Calculated properties

Within r2SCANh, ordered Cd0.2Hg0.4Zn0.4Te (Imm2, #44) (+2.25% uniaxial strain along [100]) is found to have a calculated smallest direct gap of 1.015 eV.